Simulation summary

[r²SCAN+rVV10] single Mo adatom on a coherently strained Au bilayer on a substrate of Ru(0001) (remark: not checked against measurements; the added element's arrangement is assumed): E_d (hopping, easiest direction) = 0.284 eV
[r2SCAN meta-GGA] Al2Au [No. 225], bound O–vacancy pair, with the vacancy on the Au site,, oxygen with 3 Al in its first coordination shell (remark: not checked against measurements): binding energy E_b between the vacancy and the O interstitial (zero-point vibrations omitted, positive if binding is favourable) = 2.02 eV, binding energy E_b between the vacancy and the O interstitial (zero-point vibrations included, positive if binding is favourable) = 2.02 eV